1. Ca3YIn2 (Pmc21): r²SCAN interband ε2 (3 eV) 6.8, interband ε2 (5 eV) 4.3
2. ThOsSi3 (I4mm): r²SCAN mean Bader charge (Th) 1.87 e, mean Bader charge (Os) -2.09 e, mean Bader charge (Si) 0.08 e
3. NiUCl6 (C2/m): r²SCAN+U+rVV10 electron mass within layers 11 m_e, electron density of states mass 8.2 m_e, effective density of conduction states at 300 K 5.9e+20 per cm³, distance to the next conduction band of its spin 0.00 eV, distance to the conduction bottom of the other spin 0.91 eV, hole mass 17 m_e
4. Ni2PtSn (P4/mmm): r²SCAN states at Fermi level with spin-orbit coupling 0.38 per eV per atom
5. RbK2CeCl6 (P2_1/c): r²SCAN+U band centre from the valence band top (filled shells, Ce 4f) -0.23 eV, electrons per atom (filled shells, Cl 3p) 5.6, band centre from the valence band top (filled shells, Cl 3p) -2.93 eV
6. ScZrRhAu (P4mm): r²SCAN net magnetic moment 0.00 μB/atom
7. La7Br12Cl (R-3): r²SCAN+rVV10 shifted to the HSE06 gap calculated onset above band gap 0.00 eV, onset of direct absorption at 10 per μm 0.36 eV, direct absorption at 589 nm 20 per μm, efficiency of an ideal solar cell 0.5 μm thick by direct absorption 3.5 %
8. Sr3TiMo2O9 (C2): r²SCAN+U formation energy -2.90 eV/atom
9. La5MgIn3 (P6_3/mcm): r²SCAN mean Bader charge (La) 0.99 e, mean Bader charge (Mg) 0.21 e, mean Bader charge (In) -1.72 e
10. MgMnScS4 (C2/c): r²SCAN quadrupole coupling size (Mn) 5.23 MHz, highest NQR line (Mn) 1.41 MHz, field gradient Vzz (Sc) -1.44 ×10²¹ V/m², field gradient's asymmetry (Sc) 0.84, quadrupole coupling size (Sc) 7.64 MHz, highest NQR line (Sc) 1.51 MHz
11. Pt2RhO6 (C2/m): r²SCAN+rVV10 shifted to the HSE06 gap calculated onset above band gap 0.19 eV, onset of direct absorption at 10 per μm 1.38 eV, direct absorption at 589 nm 12 per μm, efficiency of an ideal solar cell 0.5 μm thick by direct absorption 27.3 %
12. Pb8O5(AsO4)2 (C2/m): r²SCAN energy above hull 0.0 meV/atom, cohesive energy 4.22 eV/atom, density 8.04 g/cm³, formation energy with spin-orbit coupling -1.289 eV/atom
13. BaCr2S4 (Pmmn): r²SCAN elastic constant (C11) 115 GPa, elastic constant (C12) 30.6 GPa, elastic constant (C13) 39.6 GPa, elastic constant (C22) 118 GPa, elastic constant (C23) 32.8 GPa, elastic constant (C33) 118 GPa
14. La8CuMn7O24 (P4/mmm): r²SCAN+U electrons per atom (filled shells, La 5d) 1.1, band centre from the Fermi level (filled shells, La 5d) -4.91 eV, electrons per atom (filled shells, La 4f) 0.2, band centre from the Fermi level (filled shells, La 4f) -3.90 eV, electrons per atom (filled shells, Cu 3d) 9.3, band centre from the Fermi level (filled shells, Cu 3d) -3.71 eV
15. La2GdAuO6 (P-1): r²SCAN calculated band gap 2.19 eV
16. KYS2 (R-3m): r²SCAN+rVV10 electrons per atom (filled shells, K 3p) 6.0, band centre from the valence band top (filled shells, K 3p) -12.70 eV, electrons per atom (filled shells, Y 4d) 1.7, electrons per atom (filled shells, S 3p) 5.0, band centre from the valence band top (filled shells, S 3p) -1.43 eV